Computed values

crystal & space group & case & method & remark & result \\
\hline
MoAl$_{5}$ on top of InGaP$_{2}$(001) & - & - & r2SCAN with HSE06 band edges & this method failed its lab check & electron barrier height 0.61 eV \\
PtAu$_{2}$Sn$_{2}$Sb$_{2}$ & C2/m & - & DFT-r2SCAN & - & electric field gradient V$_{zz}$ at Pt -1.50 ×10²¹ V/m²; platinum electric field gradient (EFG) asymmetry parameter 0.14; electric field gradient V$_{zz}$ at Au 5.50 ×10²¹ V/m²; gold electric field gradient (EFG) asymmetry parameter 0.42; size of the Au NMR quadrupolar coupling C$_{Q}$ 72.7 MHz; highest Au NQR frequency 37.4 MHz \\
Tl2AgNpS4 & P2/m & - & DFT-r2SCAN & - & computed smallest direct band-gap energy E$_{g}$,dir 0.22 eV \\
Na4RuH6 & R-3c & at 300 K & DFT-r2SCAN & - & percentage contribution of four-phonon processes to the scattering of heat-carrying phonons 20; wave-like tunneling share of κ$_{L}$ in percent 11 \\
Sr$_{3}$GeO$_{5}$ & P4/ncc & Ge-site Sb (SbGe) & r2SCAN with HSE06 band edges & further charges may be stable & trap level E$_{t}$ − E$_{v}$ (+/-) 2.56 eV; trap depth E$_{c}$ − E$_{t}$ (+/-) 2.06 eV \\
MgSeO$_{4}$ & Pnma & Mg-site Cu (CuMg), μ$_{i}$ fixed by the host's decomposition phases & r2SCAN with HSE06 band edges & further charges may be stable & defect formation energy E^f for a mid-gap Fermi level 0.24 eV \\
Mg$_{2}$Ge$_{3}$O$_{8}$ & C2/m & Mg monovacancy (VMg), under the most favorable growth conditions for the defect & r2SCAN with HSE06 band edges & - & formation energy in the +4 charge state with the Fermi level at the valence band maximum 2.28 eV; formation energy in the +2 charge state with the Fermi level at the valence band maximum 2.67 eV \\
Li$_{3}$HoBi$_{2}$S$_{6}$ & C2/m & - & DFT-HSE06 & 4f levels left out & computed E$_{g}$ (with SOC) 1.95 eV; computed smallest direct gap including spin–orbit coupling (SOC) 2.31 eV \\
kyawthuite (BiSbO$_{4}$) & C2/c & Bi-site Pb (PbBi) & r2SCAN with HSE06 band edges & - & classical NMP barrier (e⁻ capture, initial charge state 0) 2.02 eV \\
rutile (TiO$_{2}$) & - & O-site Si (SiO) & DD-RSH-CAM & this method failed its lab check on such levels & trap depth E$_{c}$ − E$_{t}$ (4+/3+) 0.62 eV \\
C2H8AuClN4S2 & C2/c & 197Au Mössbauer spectrum & r2SCAN+rVV10 & - & QS(Au) -6.32 mm/s; electric field gradient V$_{zz}$ at Au -57.1 ×10²¹ V/m²; gold electric field gradient (EFG) asymmetry parameter 0.52 \\
VAs & Cmcm & - & r2SCAN + SOC & - & magnetocrystalline anisotropy K 0.18 MJ/m³; E$_{MAE}$ 0.036 meV per magnetic atom \\
IrPt$_{2}$Zn$_{8}$ & Immm & - & DFT-r2SCAN & - & electric field gradient V$_{zz}$ at Ir -10.5 ×10²¹ V/m²; iridium electric field gradient (EFG) asymmetry parameter 0.25; size of the Ir NMR quadrupolar coupling C$_{Q}$ 207 MHz; highest Ir NQR frequency 104 MHz; electric field gradient V$_{zz}$ at Pt 11.6 ×10²¹ V/m²; platinum electric field gradient (EFG) asymmetry parameter 0.17 \\
LaAuZn$_{2}$Al & Imm2 & - & DFT-r2SCAN & - & electric field gradient V$_{zz}$ at Au 7.27 ×10²¹ V/m²; gold electric field gradient (EFG) asymmetry parameter 0.35 \\
Mn$_{2}$TiSe$_{4}$ & Cm & - & DFT-r2SCAN & - & 1D u$_{rms}$(Mn) at 298 K 0.112 Å; 1D u$_{rms}$(Ti) at 298 K 0.109 Å; 1D u$_{rms}$(Se) at 298 K 0.093 Å \\
ThPt$_{2}$B$_{2}$C & I4/mmm & - & DFT-r2SCAN & - & electric field gradient V$_{zz}$ at C -2.41 ×10²¹ V/m² \\
Hg$_{2}$BeTe$_{3}$ & Cmc2$_{1}$ & Hg-site Gd (GdHg), under the most favorable growth conditions for the defect & r2SCAN+rVV10 with HSE06 band edges & - & formation energy in the +1 charge state with the Fermi level at the valence band maximum 0.83 eV; formation energy in the 0 charge state with the Fermi level at the valence band maximum 2.05 eV; formation energy in the -1 charge state with the Fermi level at the valence band maximum 3.35 eV \\
L21 Rh$_{2}$NiSn & - & - & DFT-r2SCAN & - & plasma energy 1.69 eV; r.m.s. Fermi speed 1.83 ×10⁵ m/s; λ × ρ$_{0}$ 38.1 ×10⁻¹⁶ Ω m² \\
KNa$_{2}$O(OH) & I4mm & O-site Cl (ClO), at (0, 0, 0.36) on Wyckoff site 2a, growth optimized to form this defect & r2SCAN with HSE06 band edges & - & defect formation energy E^f for a mid-gap Fermi level 0.55 eV \\
Ag$_{5}$Au & P-62m & - & DFT-r2SCAN & - & electric field gradient V$_{zz}$ at Au 0.87 ×10²¹ V/m²; gold electric field gradient (EFG) asymmetry parameter 0.00; size of the Au NMR quadrupolar coupling C$_{Q}$ 11.5 MHz; highest Au NQR frequency 5.73 MHz \\
Y$_{8}$CoAg$_{2}$ & Cm & - & DFT-r2SCAN & - & electric field gradient V$_{zz}$ at Co -8.12 ×10²¹ V/m²; cobalt electric field gradient (EFG) asymmetry parameter 0.55; size of the Co NMR quadrupolar coupling C$_{Q}$ 82.5 MHz; highest Co NQR frequency 17.1 MHz; electric field gradient V$_{zz}$ at Ag 4.72 ×10²¹ V/m²; silver electric field gradient (EFG) asymmetry parameter 0.26 \\
Ba$_{2}$ZnSbP & P2$_{1}$/m & - & r2SCAN + SOC & The undoped crystal's own electrons and holes change the coefficient by 10 μV/K or more up to 10¹⁸ per cm³ at 600 K and up to 10¹⁹ at 900 K, and the second set's often at heavier doping and lower temperature too. Those values hang on the gap, and on giving electrons and holes the same relaxation time. r2SCAN usually makes a gap too narrow. HSE06 gives these bands a gap of 0.92 eV & intrinsic Seebeck coefficient at 300 K with DOS scattering 1009 μV/K \\
LaPdSb$_{2}$ & P4/nmm & - & r2SCAN+rVV10 & - & hyperbolic bandwidth 0.00 eV \\
Fe2NiPd & I4/mmm & - & r2SCAN + SOC & - & orbital moment per Fe atom (M ∥ c) 0.058 μ_B; orbital moment per Pd atom (M ∥ c) 0.028 μ_B; m$_{L}$(Fe) with spins along the a direction 0.052 μ_B; m$_{L}$(Pd) with spins along the a direction 0.029 μ_B \\